Relaxed structures from a DFT study of the etch step (*Si)3SiF + NF3(g) → (*Si)2SiF2 + *Si(NF2) (NF3 breaking the Si-Si back bond) on Si(111), with one F on each top Si atom

They can include metastable forms and reference structures, such as a clean host or a free molecule. Learned potentials proposed many of the starting structures, and made any amorphous part.

A slab (F12H9NSi54, net moment 1 μB), relaxed in r2SCAN+rVV10 with the first 27 atoms held:
76
Lattice="11.531 0 0 -5.7655 9.9861 0 0 0 25" pbc="T T F"
H 1.922 1.11 6
H 5.765 1.11 6
H 9.609 1.11 6
H 0 4.438 6
H 3.844 4.438 6
H 7.687 4.438 6
H -1.922 7.767 6
H 1.922 7.767 6
H 5.766 7.767 6
Si 1.922 1.11 7.495
Si 5.765 1.11 7.495
Si 9.609 1.11 7.495
Si 0 4.438 7.495
Si 3.844 4.438 7.495
Si 7.687 4.438 7.495
Si -1.922 7.767 7.495
Si 1.922 7.767 7.495
Si 5.766 7.767 7.495
Si 0 0 8.28
Si 3.844 0 8.28
Si 7.687 0 8.28
Si -1.922 3.329 8.28
Si 1.922 3.329 8.28
Si 5.766 3.329 8.28
Si -3.844 6.657 8.28
Si 0 6.657 8.28
Si 3.844 6.657 8.28
Si -0.007 0.01 10.632
Si 3.843 0.01 10.635
Si -1.915 3.319 10.632
Si 1.921 3.329 10.641
Si 5.77 3.329 10.62
Si 0.015 6.65 10.636
Si -3.839 6.656 10.607
Si 3.846 6.657 10.623
Si 1.918 9.984 10.628
Si 3.849 2.238 11.439
Si 7.686 2.218 11.417
Si -1.929 5.547 11.392
Si 1.941 5.542 11.448
Si 5.766 5.548 11.397
Si -3.853 8.87 11.39
Si -0.007 8.873 11.416
Si 3.839 8.875 11.413
Si 0.004 2.222 11.459
Si -1.984 5.535 13.729
Si 5.673 5.487 13.718
Si -3.885 8.827 13.727
Si 0.02 2.235 13.833
Si 3.878 2.226 13.798
Si 7.689 2.21 13.771
Si 1.917 5.565 13.811
Si -0.034 8.861 13.769
Si 3.824 8.881 13.766
Si 1.93 1.054 14.536
Si 5.773 1.088 14.543
Si 9.61 1.111 14.544
Si 7.601 4.442 14.502
Si -0.061 4.486 14.536
Si -1.97 7.743 14.514
Si 5.7 7.696 14.507
Si 1.894 7.786 14.543
Si 3.461 4.243 14.995
F 2.409 3.583 16.042
F 1.986 0.881 16.122
F 5.788 1.083 16.144
F 9.565 1.075 16.143
F 7.635 4.469 16.101
F -0.172 4.605 16.127
F 4.449 4.853 16.105
F -1.97 7.743 16.114
F 5.752 7.716 16.104
F 1.903 7.803 16.144
F 0.027 2.256 17.734
N 0.833 3.014 18.528
F 1.898 2.211 18.745

A slab (F12H9NSi54), relaxed in r2SCAN+rVV10 with the first 27 atoms held:
76
Lattice="11.531 0 0 -5.7655 9.9861 0 0 0 25" pbc="T T F"
H 1.922 1.11 6
H 5.765 1.11 6
H 9.609 1.11 6
H 0 4.438 6
H 3.844 4.438 6
H 7.687 4.438 6
H -1.922 7.767 6
H 1.922 7.767 6
H 5.766 7.767 6
Si 1.922 1.11 7.495
Si 5.765 1.11 7.495
Si 9.609 1.11 7.495
Si 0 4.438 7.495
Si 3.844 4.438 7.495
Si 7.687 4.438 7.495
Si -1.922 7.767 7.495
Si 1.922 7.767 7.495
Si 5.766 7.767 7.495
Si 0 0 8.28
Si 3.844 0 8.28
Si 7.687 0 8.28
Si -1.922 3.329 8.28
Si 1.922 3.329 8.28
Si 5.766 3.329 8.28
Si -3.844 6.657 8.28
Si 0 6.657 8.28
Si 3.844 6.657 8.28
Si 3.845 0.014 10.639
Si 7.695 0.004 10.63
Si 1.924 3.323 10.624
Si 5.769 3.327 10.641
Si 9.609 3.32 10.63
Si 7.676 6.649 10.639
Si -0.01 6.664 10.602
Si 3.85 6.658 10.624
Si -5.76 9.983 10.629
Si 0.005 2.214 11.416
Si 7.69 2.218 11.44
Si -1.915 5.544 11.392
Si 1.916 5.552 11.357
Si -3.836 8.872 11.418
Si 0.007 8.872 11.392
Si 3.85 8.875 11.416
Si 3.846 2.237 11.453
Si 5.752 5.537 11.453
Si -1.863 5.534 13.733
Si 1.914 5.553 13.669
Si 0.041 8.832 13.733
Si 0.011 2.198 13.772
Si 3.843 2.197 13.822
Si 7.681 2.223 13.805
Si 5.785 5.56 13.822
Si -3.812 8.858 13.774
Si 3.867 8.877 13.772
Si 5.78 1.04 14.533
Si 9.612 1.108 14.538
Si 0.06 4.419 14.506
Si 7.755 4.461 14.533
Si -1.878 7.742 14.514
Si 1.968 7.724 14.506
Si 1.922 1.082 14.553
Si 5.79 7.78 14.553
Si 4.313 4.168 15.018
F 3.186 4.818 15.958
F 5.786 0.897 16.126
F 9.631 1.096 16.139
F 0.059 4.452 16.105
F 7.881 4.527 16.126
F -1.876 7.74 16.115
F 1.939 7.709 16.105
F 1.9 1.079 16.154
F 5.298 3.599 16.151
F 5.781 7.801 16.154
N 1.741 5.648 18.395
F 2.986 6.16 18.55
F 1.932 4.315 18.557

A slab (F12H9NSi54), relaxed in r2SCAN+rVV10 with the first 27 atoms held:
76
Lattice="11.531 0 0 -5.7655 9.9861 0 0 0 25" pbc="T T F"
H 1.922 1.11 6
H 5.765 1.11 6
H 9.609 1.11 6
H 0 4.438 6
H 3.844 4.438 6
H 7.687 4.438 6
H -1.922 7.767 6
H 1.922 7.767 6
H 5.766 7.767 6
Si 1.922 1.11 7.495
Si 5.765 1.11 7.495
Si 9.609 1.11 7.495
Si 0 4.438 7.495
Si 3.844 4.438 7.495
Si 7.687 4.438 7.495
Si -1.922 7.767 7.495
Si 1.922 7.767 7.495
Si 5.766 7.767 7.495
Si 0 0 8.28
Si 3.844 0 8.28
Si 7.687 0 8.28
Si -1.922 3.329 8.28
Si 1.922 3.329 8.28
Si 5.766 3.329 8.28
Si -3.844 6.657 8.28
Si 0 6.657 8.28
Si 3.844 6.657 8.28
Si 0 -0.001 10.627
Si 3.844 0.006 10.631
Si 7.689 -0.001 10.627
Si -1.921 3.33 10.626
Si 1.927 3.326 10.631
Si 5.761 3.326 10.631
Si -3.841 6.656 10.626
Si -0.001 6.656 10.626
Si 3.844 6.658 10.627
Si 0.001 2.22 11.408
Si 3.845 2.219 11.446
Si 7.689 2.22 11.408
Si -1.921 5.547 11.418
Si 1.922 5.547 11.408
Si 5.768 5.547 11.407
Si -3.842 8.875 11.408
Si 0 8.875 11.408
Si 3.845 8.876 11.416
Si -0.002 2.221 13.76
Si 3.844 2.219 13.818
Si 7.691 2.221 13.76
Si -1.921 5.548 13.775
Si 1.92 5.549 13.759
Si 5.769 5.549 13.759
Si -3.843 8.873 13.759
Si 0.001 8.873 13.759
Si 3.845 8.876 13.773
Si 1.906 1.099 14.53
Si 5.784 1.099 14.529
Si 9.611 1.112 14.523
Si 0.004 4.436 14.525
Si 7.686 4.436 14.525
Si 3.845 4.457 14.528
Si -1.921 7.77 14.525
Si 1.921 7.765 14.523
Si 5.769 7.765 14.523
F 1.837 1.058 16.131
F 5.854 1.058 16.13
F 9.611 1.12 16.125
F 0.016 4.429 16.127
F 7.675 4.43 16.127
F 3.846 4.539 16.13
F -1.92 7.782 16.127
F 1.914 7.76 16.125
F 5.778 7.76 16.125
N 3.848 2.222 17.715
F 3.85 0.988 18.332
F 2.781 2.844 18.328
F 4.923 2.842 18.319

A slab (F12H9NSi54), relaxed in r2SCAN+rVV10 with the first 27 atoms held:
76
Lattice="11.531 0 0 -5.7655 9.9861 0 0 0 25" pbc="T T F"
H 1.922 1.11 6
H 5.765 1.11 6
H 9.609 1.11 6
H 0 4.438 6
H 3.844 4.438 6
H 7.687 4.438 6
H -1.922 7.767 6
H 1.922 7.767 6
H 5.766 7.767 6
Si 1.922 1.11 7.495
Si 5.765 1.11 7.495
Si 9.609 1.11 7.495
Si 0 4.438 7.495
Si 3.844 4.438 7.495
Si 7.687 4.438 7.495
Si -1.922 7.767 7.495
Si 1.922 7.767 7.495
Si 5.766 7.767 7.495
Si 0 0 8.28
Si 3.844 0 8.28
Si 7.687 0 8.28
Si -1.922 3.329 8.28
Si 1.922 3.329 8.28
Si 5.766 3.329 8.28
Si -3.844 6.657 8.28
Si 0 6.657 8.28
Si 3.844 6.657 8.28
Si 0 0.001 10.627
Si -1.921 3.328 10.627
Si 1.922 3.328 10.627
Si 5.766 3.334 10.631
Si 0 6.659 10.626
Si 3.849 6.654 10.631
Si 7.683 6.654 10.631
Si -1.92 9.985 10.626
Si 1.921 9.985 10.626
Si 0.001 2.219 11.416
Si 3.845 2.218 11.407
Si 7.688 2.218 11.408
Si -1.92 5.548 11.408
Si 1.923 5.548 11.407
Si 5.767 5.547 11.446
Si -3.841 8.876 11.408
Si 0.001 8.876 11.417
Si 3.844 8.876 11.407
Si 0.001 2.219 13.773
Si 3.845 2.216 13.758
Si 7.688 2.215 13.76
Si -1.919 5.549 13.76
Si 1.92 5.55 13.759
Si 5.766 5.547 13.819
Si -3.84 8.878 13.759
Si 0 8.876 13.774
Si 3.841 8.877 13.759
Si 1.926 1.108 14.523
Si 5.766 1.112 14.525
Si 9.608 1.107 14.523
Si 0.001 4.44 14.523
Si 3.827 4.427 14.529
Si 7.706 4.428 14.53
Si -1.923 7.765 14.525
Si 1.925 7.765 14.525
Si 5.767 7.786 14.529
F 1.935 1.104 16.125
F 5.766 1.123 16.127
F 9.601 1.101 16.125
F 0.002 4.449 16.125
F 3.756 4.385 16.13
F 7.778 4.386 16.131
F -1.933 7.759 16.127
F 1.936 7.759 16.127
F 5.768 7.869 16.131
N 5.763 5.548 17.71
F 5.76 4.311 18.321
F 4.692 6.168 18.319
F 6.834 6.164 18.322

A slab (F12H9NSi54), relaxed in r2SCAN+rVV10 with the first 27 atoms held:
76
Lattice="11.531 0 0 -5.7655 9.9861 0 0 0 25" pbc="T T F"
H 1.922 1.11 6
H 5.765 1.11 6
H 9.609 1.11 6
H 0 4.438 6
H 3.844 4.438 6
H 7.687 4.438 6
H -1.922 7.767 6
H 1.922 7.767 6
H 5.766 7.767 6
Si 1.922 1.11 7.495
Si 5.765 1.11 7.495
Si 9.609 1.11 7.495
Si 0 4.438 7.495
Si 3.844 4.438 7.495
Si 7.687 4.438 7.495
Si -1.922 7.767 7.495
Si 1.922 7.767 7.495
Si 5.766 7.767 7.495
Si 0 0 8.28
Si 3.844 0 8.28
Si 7.687 0 8.28
Si -1.922 3.329 8.28
Si 1.922 3.329 8.28
Si 5.766 3.329 8.28
Si -3.844 6.657 8.28
Si 0 6.657 8.28
Si 3.844 6.657 8.28
Si -0.005 0.01 10.611
Si 3.844 0.029 10.607
Si 7.693 0.011 10.612
Si 1.922 3.35 10.649
Si 9.609 3.326 10.63
Si 5.765 3.35 10.649
Si 0.018 6.623 10.63
Si 7.672 6.623 10.63
Si 3.844 6.664 10.646
Si -3.835 8.866 11.296
Si -0.007 8.866 11.296
Si 0.006 2.221 11.418
Si 7.682 2.222 11.419
Si -1.92 5.54 11.422
Si 3.844 8.895 11.405
Si 3.844 2.253 11.467
Si 1.952 5.549 11.506
Si 5.738 5.55 11.504
Si -3.81 8.819 13.592
Si -0.032 8.82 13.591
Si 3.843 8.899 13.747
Si 3.844 1.945 13.843
Si 0.013 2.217 13.771
Si 7.676 2.217 13.773
Si -1.92 5.509 13.778
Si 1.929 5.581 13.9
Si 5.762 5.582 13.897
Si 1.841 0.942 14.503
Si 5.849 0.943 14.503
Si 9.611 1.121 14.515
Si -1.92 7.752 14.453
Si 1.856 7.846 14.478
Si 5.832 7.847 14.478
Si 0.011 4.426 14.57
Si 7.68 4.427 14.57
N 3.842 3.342 15.2
Si 3.847 5.335 15.307
F 3.84 6.945 15.733
F 2.737 2.98 16.011
F 4.931 2.963 16.022
F -1.919 7.86 16.048
F 1.572 8.025 16.045
F 6.113 8.024 16.045
F 1.721 0.672 16.074
F 5.971 0.669 16.073
F 9.613 1.12 16.116
F -0.049 4.389 16.17
F 7.739 4.392 16.17
F 3.859 4.992 16.871

A slab (F12H9NSi54), relaxed in r2SCAN+rVV10 with the first 27 atoms held:
76
Lattice="11.531 0 0 -5.7655 9.9861 0 0 0 25" pbc="T T F"
H 1.922 1.11 6
H 5.765 1.11 6
H 9.609 1.11 6
H 0 4.438 6
H 3.844 4.438 6
H 7.687 4.438 6
H -1.922 7.767 6
H 1.922 7.767 6
H 5.766 7.767 6
Si 1.922 1.11 7.495
Si 5.765 1.11 7.495
Si 9.609 1.11 7.495
Si 0 4.438 7.495
Si 3.844 4.438 7.495
Si 7.687 4.438 7.495
Si -1.922 7.767 7.495
Si 1.922 7.767 7.495
Si 5.766 7.767 7.495
Si 0 0 8.28
Si 3.844 0 8.28
Si 7.687 0 8.28
Si -1.922 3.329 8.28
Si 1.922 3.329 8.28
Si 5.766 3.329 8.28
Si -3.844 6.657 8.28
Si 0 6.657 8.28
Si 3.844 6.657 8.28
Si 3.842 0.022 10.618
Si 7.69 0.004 10.624
Si 11.522 0.002 10.622
Si -1.914 3.315 10.621
Si 1.928 3.316 10.629
Si 5.751 3.311 10.647
Si 7.66 6.629 10.636
Si 0.021 6.663 10.614
Si 3.849 6.647 10.651
Si -1.909 5.55 11.339
Si -3.841 8.863 11.336
Si 0.007 2.215 11.427
Si 7.693 2.223 11.417
Si 1.93 5.53 11.423
Si -0.009 8.885 11.375
Si 3.842 8.873 11.416
Si 3.831 2.227 11.48
Si 5.735 5.506 11.525
Si -1.839 5.612 13.656
Si -3.819 8.895 13.651
Si -0.026 8.96 13.706
Si 0.021 2.226 13.785
Si 7.691 2.222 13.77
Si 3.808 2.4 13.84
Si 1.898 5.633 13.772
Si 3.823 8.887 13.768
Si 6.015 5.628 13.947
Si 1.959 1.089 14.493
Si 9.619 1.12 14.527
Si 5.702 1.177 14.498
Si 7.927 4.429 14.533
Si -0.005 4.47 14.485
Si -1.914 7.807 14.464
Si 1.855 7.858 14.531
Si 5.799 7.901 14.554
Si 3.141 4.419 15.32
N 4.993 4.809 15.452
F 5.629 3.649 15.947
F 1.888 0.801 16.066
F 5.752 1.039 16.096
F 9.604 1.113 16.128
F 8.151 4.443 16.119
F -0.074 4.511 16.084
F -1.953 7.771 16.063
F 1.775 8.014 16.118
F 5.889 8.172 16.126
F 2.681 3.24 16.298
F 2.813 5.589 16.395
F 5.294 5.704 16.489

A slab (F12H9NSi54), relaxed in r2SCAN+rVV10 with the first 27 atoms held:
76
Lattice="11.531 0 0 -5.7655 9.9861 0 0 0 25" pbc="T T F"
H 1.922 1.11 6
H 5.766 1.11 6
H 9.609 1.11 6
H 0 4.438 6
H 3.844 4.438 6
H 7.687 4.438 6
H -1.922 7.767 6
H 1.922 7.767 6
H 5.766 7.767 6
Si 1.922 1.11 7.495
Si 5.766 1.11 7.495
Si 9.609 1.11 7.495
Si 0 4.438 7.495
Si 3.844 4.438 7.495
Si 7.687 4.438 7.495
Si -1.922 7.767 7.495
Si 1.922 7.767 7.495
Si 5.766 7.767 7.495
Si 0 0 8.28
Si 3.844 0 8.28
Si 7.687 0 8.28
Si -1.922 3.329 8.28
Si 1.922 3.329 8.28
Si 5.766 3.329 8.28
Si -3.844 6.658 8.28
Si 0 6.658 8.28
Si 3.844 6.658 8.28
Si 3.866 0.031 10.63
Si 7.69 0.001 10.63
Si 11.519 0 10.611
Si 1.916 3.325 10.645
Si 5.747 3.319 10.65
Si 9.603 3.318 10.612
Si 3.825 6.647 10.649
Si 7.662 6.643 10.607
Si 0.038 6.66 10.63
Si -1.917 5.559 11.297
Si -3.83 8.875 11.295
Si -0.015 2.21 11.404
Si 7.682 2.222 11.418
Si 0.007 8.879 11.421
Si 3.845 8.871 11.419
Si 3.828 2.243 11.505
Si 1.935 5.521 11.505
Si 5.736 5.532 11.467
Si -1.893 5.603 13.593
Si -3.774 8.88 13.591
Si -0.02 2.208 13.746
Si 7.684 2.227 13.772
Si 6.002 5.686 13.844
Si 0.035 8.893 13.777
Si 3.854 8.865 13.773
Si 3.816 2.208 13.899
Si 1.893 5.524 13.898
Si 1.888 1.015 14.478
Si 9.602 1.102 14.515
Si 7.869 4.445 14.503
Si -0.105 4.454 14.477
Si -1.907 7.773 14.452
Si 5.875 7.923 14.503
Si 5.773 1.119 14.57
Si 1.938 7.763 14.568
N 4.783 5.005 15.201
Si 3.068 3.989 15.306
F 1.675 3.182 15.732
F 1.872 0.678 16.044
F 5.659 4.283 16.044
F -0.397 4.607 16.045
F 4.515 6.154 15.99
F -1.999 7.72 16.047
F 9.603 1.103 16.116
F 8.17 4.469 16.073
F 6.053 8.155 16.075
F 5.834 1.086 16.17
F 1.937 7.834 16.168
F 3.363 4.16 16.871
